Bi<sub>2</sub>SeS<sub>2</sub> (P-3m1) | r2SCANh | calculated direct band gap: 1.79 eV | calculated E<sub>g</sub> (with SOC): 1.05 eV | mass per unit volume: 6.55 g cm⁻³ | E<sub>hull</sub> (compound itself excluded from the hull): 41 meV atom⁻¹